Calculations on rubidium calcium bromide (RbCaBr$_3$) in No. 62 with r²SCAN with spin–orbit coupling yield an energy separation of the spin-split valence bands of 0.00 meV, a spin-splitting parameter α of the valence band of 0.00 eV Å, a spin splitting Δ$_{CB}$ of 0.00 meV and a spin-splitting parameter α of the conduction band of 0.00 eV Å.
Calculations on intermetallic La$_5$Au$_3$ in No. 193 with r2SCAN meta-GGA yield an unscreened free-electron (Drude) plasma energy of 2.33 eV, a lowest principal unscreened plasma frequency of 1.97 eV, a lowest volume plasmon energy E$_p$ of 10.91 eV, a localized surface plasmon resonance quality factor −ε$_1$/ε$_2$ at 633 nm of 0.84, an opaque-surface solar absorptance α$_{sol}$ of 33 % and a VLT (10 nm film) of 32 %.
With r2SCAN meta-GGA, we obtain for La4PtAg3 in P4/mmm a calculated band gap in the presence of spin-orbit coupling of 0.00 eV.
Calculations on intermetallic Mg$_3$Rh$_4$Sn in No. 123 with r2SCAN meta-GGA yield an average Bader charge of Mg of 1.60 e, an average Bader charge of Rh of -1.33 e and an average Bader charge of Sn of 0.55 e.
Calculations on Pt$_5$GeSb in No. 123 with r2SCAN meta-GGA yield a CIELAB lightness L* of 82, a colour parameter a* of 0.00, a b* coordinate in CIELAB colour space of -2 and a C*$_{ab}$ of 2.
Calculations on AuI7 in P-1 with r²SCAN+rVV10 yield a heat of formation of -0.01 eV atom⁻¹.
Calculations on La$_6$GeAs$_3$P$_2$ in No. 12 with r²SCAN+rVV10 yield a plasma energy ħω_p of 2.10 eV, an rms electron group velocity at E$_F$ of 3.14 ×10⁵ m/s, a λ × ρ$_0$ of 38.8 ×10⁻¹⁶ Ω m², a min. plasma freq. of 1.84 eV, a max. plasma freq. of 2.26 eV and a ρ × λ (best axis) of 34.9 ×10⁻¹⁶ Ω m².
Calculations on Li4Yb3Si2N6 in C2/m with r2SCAN meta-GGA yield a heat of formation of -1.12 eV atom⁻¹.
Calculations on CoRhPt6 in P4/mmm with r2SCAN meta-GGA yield a plasma energy ħω_p of 6.04 eV, an rms electron group velocity at E$_F$ of 4.46 ×10⁵ m/s, a λ × ρ$_0$ of 6.87 ×10⁻¹⁶ Ω m², a min. plasma freq. of 5.62 eV, a max. plasma freq. of 6.24 eV and a ρ × λ (best axis) of 6.57 ×10⁻¹⁶ Ω m².
With r²SCAN+rVV10, we obtain for Sr$_4$Sb$_2$S in No. 64 a S quadrupolar coupling constant C$_Q$ (absolute value) of 6.02 MHz and a highest pure quadrupole resonance frequency of sulfur of 3.17 MHz.
Calculations on AuGeP$_2$ in No. 122 with r2SCAN meta-GGA yield an imaginary dielectric function ε$_2$ (interband only) at 3 eV of 7.6 and an imaginary dielectric function ε$_2$ (interband only) at 5 eV of 9.8.
Calculations on nickel titanium germanide (Ni$_2$TiGe) in No. 194 with r2SCAN meta-GGA yield a mean Bader atomic volume of nickel of 13.2 Å³, a mean Bader atomic volume of titanium of 9.9 Å³ and a mean Bader atomic volume of germanium of 15.4 Å³.